First-principles data

rev-vdW-DF2 gives an ordered monolayer of the sulfonic acid C12H26O3S (R-SO3H → RSO3* + H*, R = dodecyl, H* on a surface anion) on bare tetragonal SrTiO3(001), SrO-ended (4.95 molecules per nm², 3 per cell) (remark: this kind of calculation missed its lab check; such tilts were far too large) an average tail tilt angle from the surface normal of 30 deg.
rev-vdW-DF2 predicts that an ordered monolayer of the thiol C10H5F17S (R-SH → RS* + ½ H2, R = 1H,1H,2H,2H-perfluorodecyl) on pristine TiC(100) (3.06 molecules per nm², 2 per cell) (remark: this kind of calculation missed its lab check; such tilts were far too large) has an average tail tilt angle from the surface normal of 38 deg.
rev-vdW-DF2 predicts that an ordered monolayer of the phosphonic acid C4H11O3P (R-PO(OH)2 → RPO3H* + ½ H2, R = butyl) on clean copper (110) surface (4.46 molecules per nm², 2 per cell) (remark: this kind of calculation missed its lab check; such tilts were far too large) has an average tail tilt angle from the surface normal of 41 deg.
rev-vdW-DF2 gives an ordered monolayer of the thiol C11H22S (R-SH → RS* + H*, R = undec-10-enyl, H* on a surface anion) on pristine GaN(10-10) (4.06 molecules per nm², 2 per cell) (remark: this kind of calculation missed its lab check; such tilts were far too large) an average tail tilt angle from the surface normal of 45 deg.